{"compound": "HgNa2Po2Sr2Te", "space_group": "R-3m", "method": "r2SCAN+rVV10", "formation energy [eV/atom]": -1.25}
{"compound": "Ge2MoO6", "space_group": "C2/c", "system": "(11-1) surface", "method": "r2SCAN+U", "surface energy [J/m2]": 0.57}
{"compound": "gadolinium tungsten nitride GdWN3", "space_group": "Pna21", "method": "r²SCAN", "max. atomic moment [μB]": 6.87, "μ0M [T]": 0.00, "FM stabilisation energy against the most favourable competing order [meV per magnetic atom]": -3}
{"compound": "Ge4HHfIr4Ta3", "space_group": "Cm", "system": "no spin", "method": "r²SCAN", "calculated bandgap energy [eV]": 0.80}
{"compound": "Ta2MoHg intermetallic", "space_group": "P4/nmm", "system": "(001) slab", "method": "GGA-PBEsol", "vacuum work function [eV]": 4.53}
{"compound": "potassium tantalum molybdenum oxide KTaMoO6", "space_group": "Cc", "system": "gap: HSE06, wavelength: 589, thickness: 500", "method": "r2SCAN with independent particles and HSE06's gap, at long wavelengths", "zero-frequency IPA refractive index n(0)": 1.98, "zero-frequency birefringence at the independent-particle level": 0.040}
{"compound": "S18Sc17Se18Sn", "space_group": "P1", "method": "r²SCAN", "energy above the convex hull of competing phases [meV atom⁻¹]": 83}
{"compound": "KMg2O24Si8V4 (001) surface", "space_group": "P2/m", "method": "r²SCAN", "vacuum work function [eV]": 2.94}